{"formula": "Ta2W3Ti2", "sg": "R-3m", "case": "on the lattice of Ta2W3Mo2", "xc": "DFT-r2SCAN", "D(E) averaged from about 0.2 eV below to about 0.2 eV above EF [states/eV per atom]": 1.159, "G_Hill [GPa]": 67.49, "Young's modulus (Voigt–Reuss–Hill average) [GPa]": 184.0, "elastic stiffness coefficient c11 [GPa]": 322.8, "elastic stiffness coefficient c12 [GPa]": 171.3, "elastic stiffness coefficient c13 [GPa]": 181.8}
{"formula": "Ag1 Au3 Pd4 V4", "sg": "C2", "case": "+0.5% biaxial strain parallel to (001)", "xc": "DFT-r2SCAN", "remark": "doubtful", "strain energy Es [meV atom⁻¹]": 0.269, "average of the two in-plane principal stresses (tension taken as positive) [GPa]": 0.598}
{"formula": "Cu9 Ge1 Zn2", "sg": "P4/mmm", "xc": "DFT-HSE06", "calculated bandgap [eV]": 0.0}
{"formula": "F3 N1 S1", "sg": "Pnma", "case": "P = 2 GPa", "xc": "HSE06+D3", "remark": "doubtful: two programs disagree under rev-vdW-DF2", "mean atomic volume [Å^3/atom]": 13}
{"formula": "monoclinic CaGe2O5", "case": "-2.4% biaxial strain parallel to (100)", "xc": "PET-OMat-S+D3(BJ) (machine-learned potential)", "strain energy Es [meV atom⁻¹]": 13.48, "average of the two in-plane principal stresses (tension taken as positive) [GPa]": -8.056}
{"formula": "Cu2 K1 Na1 Rb2 Sb2", "sg": "Pm", "xc": "PET-OMat-S (machine-learned potential)", "lowest Γ-point phonon frequency excluding acoustic modes (imaginary reported as negative) [cm-1]": 43.42}
{"formula": "C7 F5 N1", "sg": "Pc", "xc": "HSE06+D3", "calculated bandgap [eV]": 4.9}
{"formula": "C5 Hf1 Ti3 W1", "sg": "R3m", "xc": "mBEEF", "remark": "doubtful: it includes the strain energy of another functional's geometry", "ΔEf [eV per atom]": -0.7}
{"formula": "antiperovskite Sr3SnO", "xc": "DFT-PBEsol", "bulk modulus B0 [GPa]": 49}
{"formula": "LuCuO3", "sg": "Pm-3m", "xc": "SevenNet-0 (machine-learned potential)", "longitudinal wave velocity of the polycrystalline aggregate [km/s]": 5.783, "transverse acoustic velocity vT in polycrystalline form [km/s]": 3.048, "elastic Debye temperature θD [K]": 463.4}
{"formula": "ordered Ti0.5Hf0.5Mn2", "sg": "P-3m1", "xc": "DFT-HSE06", "calculated bandgap [eV]": 0.0}
{"formula": "Pb2MgZn3S6", "sg": "Pm", "xc": "DFT (LDA)", "remark": "doubtful: it includes the strain energy of another functional's geometry", "ΔEf [eV per atom]": -0.8}
{"formula": "Ag3 S4 Tl1 Zr1", "sg": "P-43m", "case": "+1% biaxial (001) strain at constant perpendicular cell length", "xc": "LAK", "hole effective mass (harmonic mean over directions) [m0]": 0.877}
{"formula": "Ba2 K1 P2 Rb1", "sg": "P-4m2", "xc": "DFT-r2SCAN", "G_Hill [GPa]": 10.85, "Young's modulus (Voigt–Reuss–Hill average) [GPa]": 28.45, "elastic stiffness coefficient c11 [GPa]": 39.04, "elastic stiffness coefficient c12 [GPa]": 22.19, "elastic stiffness coefficient c13 [GPa]": 14.04}
{"formula": "Cl6 Cs1 Fe1 Mn1", "sg": "P-31c", "xc": "DFT-r2SCAN", "remark": "not the ground state", "crystal density [g/cm^3]": 2.706, "mean nearest-neighbour (NN) spacing [angstrom]": 2.534, "a-axis lattice constant [angstrom]": 6.420, "unit-cell parameter c [angstrom]": 15.70}
{"formula": "CoNi2Se4", "sg": "C2/m", "case": "+1% biaxial strain in the (010) plane, other dimensions held", "xc": "MACE-MPA-0 (machine-learned potential)", "strain energy Es [meV atom⁻¹]": 1.967, "average of the two in-plane principal stresses (tension taken as positive) [GPa]": 1.848}
{"formula": "Cu4 Pb2 S1 Se1 Te4", "sg": "Cm", "xc": "DFT-HSE06", "ΔEf [eV per atom]": -0.2}
{"formula": "Be3 Hg1 S4", "sg": "P-43m", "xc": "DFT-HSE06", "calculated direct band gap [eV]": 3.429, "hole effective mass (harmonic mean over directions) [m0]": 0.515, "G_Hill [GPa]": 43.03, "Young's modulus (Voigt–Reuss–Hill average) [GPa]": 110.8, "elastic stiffness coefficient c11 [GPa]": 130.9, "elastic stiffness coefficient c12 [GPa]": 64.67}
{"formula": "Mo3Rh4Ni", "sg": "Cmm2", "xc": "PET-OMat-S (machine-learned potential)", "lowest Γ-point phonon frequency excluding acoustic modes (imaginary reported as negative) [cm-1]": 92.73}
{"formula": "Ta5Cr3", "sg": "P4/mmm", "xc": "DFT-PBEsol", "mean atomic volume [Å^3/atom]": 15}
{"formula": "Nb1 S8 Ta2 Ti1", "sg": "P2/m", "xc": "r²SCAN+D3(BJ)", "mean distance d_avg of the 6 nearest atoms from the Nb site [angstrom]": 2.477}
{"formula": "C10H4N2S2", "sg": "P-1", "xc": "HSE06+D3", "remark": "doubtful", "electron band mass [m0]": 2.29}
{"formula": "C2I6Se", "sg": "P21/m", "case": "at 3 GPa", "xc": "GLLB-SC", "electron band mass [m0]": 0.28}
{"formula": "S2 Zr1", "case": "2D form", "xc": "DFT (LDA)", "E_vac − E_VBM [eV]": 6.5}
{"formula": "Al1 Co7 Fe1 Ta3", "sg": "P3m1", "xc": "DFT-PBEsol", "D(E) averaged from about 0.4 eV below to about 0.4 eV above EF [states/eV per atom]": 1.187, "spin polarization near the Fermi level [%]": -5.87, "highest spin magnetic moment among all atomic sites [Bohr magnetons]": 1.074}
{"formula": "Ba2CaTaS6", "sg": "C2/m", "xc": "DFT-r2SCAN", "mean first-shell distance at the S site [angstrom]": 2.431}
{"formula": "O6 Pb1 V2", "sg": "P-31m", "xc": "MACE-MPA-0 (machine-learned potential)", "elastic stiffness coefficient c44 [GPa]": 29.33, "Poisson's ratio from the Hill-averaged bulk and shear moduli": 0.319, "longitudinal wave velocity of the polycrystalline aggregate [km/s]": 5.113, "transverse acoustic velocity vT in polycrystalline form [km/s]": 2.634, "elastic Debye temperature θD [K]": 370.4}
{"formula": "Co1 Fe2 Pt3", "sg": "P2/m", "xc": "DFT-r2SCAN", "a-axis lattice constant [angstrom]": 4.617, "lattice parameter b [angstrom]": 2.711, "unit-cell parameter c [angstrom]": 6.596, "crystal density [g/cm^3]": 15.21, "mean nearest-neighbour (NN) spacing [angstrom]": 2.659, "β angle of the conventional unit cell [deg]": 92.03}
{"formula": "ordered ScAs0.75P0.25", "sg": "Pm-3m", "xc": "DFT-PBEsol", "bulk modulus B0 [GPa]": 95}
{"formula": "Ge1 O6 Sc1 Ta1", "sg": "P4_2nm", "xc": "DFT-r2SCAN", "ΔEf [eV per atom]": -2.9}
{"formula": "Mn4Co2GaSi", "sg": "P-4m2", "case": "+2.4% biaxial strain in the (001) plane", "xc": "PBEsol+DMFT", "largest paramagnetic-state d-shell local moment at long times [Bohr magnetons]": 2.730, "largest equal-time local magnetic moment of any d shell [Bohr magnetons]": 3.080}
{"formula": "Ba2 I6 Sr1", "sg": "P-62m", "case": "uniaxial strain ε = +1.6% along [11-20]", "xc": "DFT-r2SCAN", "mean atomic volume [Å^3/atom]": 41}